Calculated properties

Compound	Symmetry	Case	Method	Remark	Result
(102) Ni4Ge3Si surface	#11	nonmagnetic calculation	r²SCAN	-	surface energy 1.62 J/m²
ZnWN2	P63/mmc	(0001) surface	r²SCAN	-	ionization energy 4.51 eV
RbSc6N3S4	#164	-	r²SCAN	-	magnetic moment 0.00 μB per atom
In4TiO8	#146	-	r²SCAN	-	density 6.27 g/cm³; energy above competing phases 62 meV/atom; cohesive energy 4.98 eV/atom
LuPuO4	#70	-	r²SCAN	-	bulk modulus 192 GPa
Li3VO4	Pmn21	-	derived from the study of a defect (r²SCAN, against HSE06's band edges), and from the study of self-trapping (r²SCAN, with the carrier's self-interaction removed)	-	cost of replacing a hole by a proton -1.40 eV
(0001) GeSbTe2I surface	#166	-	r²SCAN+rVV10	-	surface energy 0.12 J/m²
(010) HgCd3Te4 surface	#38	-	r²SCAN+rVV10	perhaps lowered by a distortion	surface energy 0.61 J/m²